CaMg3Al8 [P3m1] by r²SCAN -> plasma frequency 5.33 eV, rms Fermi velocity ⟨v_F²⟩^(1/2) 7.62 ×10⁵ m/s, ρ0λ product 14.0 ×10⁻¹⁶ Ω m², smallest principal plasma frequency 4.62 eV, max. plasma freq. 5.65 eV, ρ × λ (best axis) 12.6 ×10⁻¹⁶ Ω m²
Nb₂Ru₅Ir [Pbam] by r²SCAN -> maximum ρλ over the transport axes 7.16 ×10⁻¹⁶ Ω m²
SrRuZn3 [Pm-3m] by r²SCAN -> free-carrier plasma energy without interband screening 4.09 eV, lowest volume plasmon energy Ep 12.34 eV, fraction of incident sunlight absorbed by an opaque specimen 48 %, T_vis of a 10 nm film 52 %, mean ε2 over 800–2500 nm (interband only, no Drude term) 22
Ca₂Zn₃Al [Fmmm] by r²SCAN -> CIELAB lightness L* 86, CIELAB a* (+ red, − green) 0.00, CIELAB yellow-blue coordinate b* 8, CIELAB chroma 8
Mg₃Zr₂Ga₃ [Pmmm] by r²SCAN -> ε2 at 0.5 eV excluding the intraband (Drude) term 27, ε2 at 0.75 eV excluding the intraband (Drude) term 19, ε2 at 1 eV excluding the intraband (Drude) term 19, ε2 at 1.25 eV excluding the intraband (Drude) term 22, ε2 at 1.5 eV excluding the intraband (Drude) term 21, ε2 at 2 eV excluding the intraband (Drude) term 21
CuFeIBr₃ [P1] by r²SCAN+U+rVV10 shifted to the HSE06 gap -> calculated blueshift of the absorption onset from the bandgap 0.02 eV, direct absorption onset at α = 10 μm⁻¹ 2.09 eV, α_dir(589 nm) 12 per μm, ideal PCE at 0.5 μm absorber thickness (direct transitions only) 22.3 %
Na6OsO6 [R-3] by r²SCAN -> E_above_hull 0.0 meV atom⁻¹, atomization energy per atom 3.99 eV per atom, density ρ 4.26 g/cm^3, heat of formation with spin-orbit effects included -1.558 eV per atom
CsKPbCl₆ [P312] by r²SCAN+rVV10 -> ΔHf -1.55 eV per atom
PdPtS4 [C2/m] by r²SCAN+rVV10 -> hydrostatic pressure coefficient of the energy gap -164 meV/GPa, calculated band gap volume deformation potential 5.39 eV, calculated change in the smallest direct energy gap per unit volumetric strain 2.18 eV, inverse volume compressibility 32.9 GPa
Ca₁₀(AsO₄)₆Se [P-3] by r²SCAN -> average Bader charge of Ca 1.64 e, average Bader charge of As 2.80 e, average Bader charge of O -1.32 e, average Bader charge of Se -1.48 e
Tm3Ni6Al2 [Im-3m] by r²SCAN -> 11 component of the elastic stiffness tensor in Voigt notation 175 GPa, 12 component of the elastic stiffness tensor in Voigt notation 86.5 GPa, 44 component of the elastic stiffness tensor in Voigt notation 78.6 GPa
Co₃(SeO₃)₃·H₂O [P-1] by r²SCAN+U -> 11 component of the elastic stiffness tensor in Voigt notation 101 GPa, 12 component of the elastic stiffness tensor in Voigt notation 28.6 GPa, 13 component of the elastic stiffness tensor in Voigt notation 28.1 GPa, 22 component of the elastic stiffness tensor in Voigt notation 57.1 GPa, 23 component of the elastic stiffness tensor in Voigt notation 27.2 GPa, 33 component of the elastic stiffness tensor in Voigt notation 68.7 GPa
C16H18BrNO4 [P21] by r²SCAN + spin-orbit coupling -> valence-band spin splitting Δv 0.00 meV, spin-splitting energy ΔE (CB) 0.00 meV
ScPd5B [P4/mmm] by r²SCAN -> maximum ρλ over the transport axes 18.8 ×10⁻¹⁶ Ω m²
La₂AuSb₄ [P-4m2], 121Sb Mössbauer spectroscopy by r²SCAN+rVV10 -> site-averaged isomer shift δIS (rel. to InSb) -0.45 mm/s
Sr3Rh8B6 [Fmmm] by r²SCAN -> Rh 4d orbital occupancy per atom 8.3, centroid of the occupied Rh 4d PDOS (EF = 0) -3.11 eV, B 2p orbital occupancy per atom 2.4, centroid of the occupied B 2p PDOS (EF = 0) -3.93 eV